Computed values

1. SiNF in Pmn21: r2SCAN+rVV10 electron effective mass m$_e$* along the a direction 0.25 m0, c-axis electron effective mass 1.2 m0, electron effective mass along b 9.3 m0